According to r²SCAN+rVV10, Ca/Hf co-substituted wurtzite Al0.67Sc0.33N with cation-site fractions of 8.33% Ca and 8.33% Hf (stress-free, one quasi-random Al24Sc16Hf4Ca4N48 cell, lowest unconstrained path found for polarization reversal in 48 formula units) has a volume per cation at the transition state of 24.07 Å³, a c/a ratio at the transition state of 1.329 and a calculated energy band gap (at the transition state) of 1.8 eV. At the r²SCAN+rVV10 level, the orthorhombic antipolar polymorph of ZrO2 with Pbca symmetry (clamped to the polar phase's (101) plane at -2% biaxial strain, in its own lowest orientation) shows a V/N_cation of 33.00 Å³ and a half the trace of the in-plane stress tensor (tensile positive) of -6.9 GPa.